Simulation summary

We ran r2SCAN meta-GGA on the (001) surface of NaTlS (Pnma) and found that its surface energy is 0.2 J/m².
We ran r2SCAN meta-GGA on the (101̄7) facet of CaScAuB₃C₃Bi (R3) and found that its surface energy is 1.1 J/m².